Calculated properties

When the gas-phase DEA channel CF₃OCHF₂ + e⁻ → CHF₂O + CF₃⁻ (parent molecule: difluoromethyl trifluoromethyl ether) is calculated with B2GP-PLYP-D3(BJ)//ωB97X-D3(BJ) (remark: not checked against measurements), the thermochemical threshold energy at 0 K is 2.70 eV.